Computed values

Calculations on the (11-20) surface of α-GeTe (R3m) (10.5 Å film) with PET-MAD-S 1.6 (machine-learned potential) yield an E_surf of 0.42 J m-2.